* MgSO4(110) surface in #141, 9.3 Å film: HISS computed Eg (direct) 8.188 eV
* HfZrSeTe3 in #8, I atom occupying a Te lattice site (I_Te) (site 2 of 3), 1 in 18: r²SCAN+D3(BJ)-ATM (remark: doubtful: it includes the strain energy of another functional's geometry) ΔE_sub -0.3 eV
* Cs4HCl2Br in P2/m, Ba substituting for Cs (next to 2 Br, 3 Cl and 1 H), 1 in 16: HSE06 (remark: doubtful: it includes the strain energy of another functional's geometry) ΔE_sub 0.9 eV
* Mg8Ni5PdCu2 in P2/m: r²SCAN crystallographic density Dx 5.222 g/cc, mean nearest-neighbour (NN) spacing 2.630 angstrom, lattice constant a 7.514 angstrom, unit-cell edge length b 4.318 angstrom, lattice parameter c 7.517 angstrom, lattice parameter β (conventional cell) 109.8 °
* Hf5Te4 in #87, Se atom occupying a Te lattice site (Se_Te), 1 in 12: PBEsol mean density of states in a window of roughly ±0.4 eV centred on EF 0.549 states/eV per atom
* TlCr5Se8 in #2, vanadium atom occupying a Cr lattice site (site 1 of 3), 1 in 10: PBEsol total spin magnetic moment of the cell 29 Bohr magnetons, maximum local spin moment 2.908 Bohr magnetons
* 2H-NbSe2 in #194, Sc atom occupying a Nb lattice site (Sc_Nb), 25% Sc: HSE12s mean density of states in a window of roughly ±0.4 eV centred on EF 0.656 states/eV per atom
* NiSe2 in #164, two-dimensional (2D) nanosheet, 2 layers: LDA (VWN) mean density of states in a window of roughly ±0.2 eV centred on EF 0.497 states/eV per atom
* Zr5Si3N in P63/mcm, Nb substituting for Zr (8-fold site), 1 in 20: PBEsol ΔE_sub 0.0 eV
* PdAgSn4 in #123: r²SCAN+SOC mean density of states in a window of roughly ±0.2 eV centred on EF 0.382 states/eV per atom
* WRu2Ga(110) surface in #123, 6.3 Å film: PET-OMAD-S (machine-learned potential) surface energy per unit area 2.3 J/m²
* Hf3V2S10 in #12: r²SCAN+D3(BJ) mean interlayer spacing ⟨d⟩ 5.834 angstrom
* Sc3SbSe2(010) surface in #15, 17.6 Å film: r²SCAN work function 3.7 eV
* PdIn, (001)-cut slab, about 10 Å thick, with Al for the outermost In: PBEsol mean density of states in a window of roughly ±0.2 eV centred on EF 0.298 states/eV per atom
* InCrO3 in #62: HSE06 (remark: not the ground state) volume per atom 10 Å3/atom
* Pt3SnSeS7 in #8: PBEsol computed largest Eg near the Fermi energy 0.670 eV, computed electronic gap between occupied and empty levels 0.670 eV
* Hg2Zn4S3Se3 in #1, Mg atom occupying a Zn lattice site (Mg_Zn) (site 2 of 4), 1 in 8: r²SCAN+D3(BJ) computed largest Eg near the Fermi energy 0.956 eV, computed electronic gap between occupied and empty levels 0.956 eV
* PtNi3GeSi3 in #146, neutral Si-site vacancy (V_Si), 32-atom cell: HSE06 mean density of states in a window of roughly ±0.4 eV centred on EF 0.247 states/eV per atom
* FePd2Cu(110) surface in #123, 3.8 Å film: PBEsol mean density of states in a window of roughly ±0.2 eV centred on EF 0.938 states/eV per atom, spin polarization P close to the Fermi level -63.19 %, maximum local spin moment 3.197 Bohr magnetons
* SrPdSb(11-20) surface in #187, 6.8 Å film: PBEsol surface energy per unit area 1.0 J/m²
* ordered InP0.2As0.8(100) surface in #44, 8.6 Å film: r²SCAN surface energy per unit area 0.6 J/m²
* HgGeSe(110) surface in #31, 6.6 Å film: PBEsol surface energy per unit area 0.2 J/m²
* Sc2CoGa(110) surface in #225, 9.0 Å film: PBEsol (remark: not the ground state) mean density of states in a window of roughly ±0.2 eV centred on EF 0.787 states/eV per atom, maximum local spin moment 0.000 Bohr magnetons
* YNi2CuGa4 in R-3m: PBEsol (remark: without LO-TO splitting) highest-frequency Γ mode without LO–TO splitting 227 cm⁻¹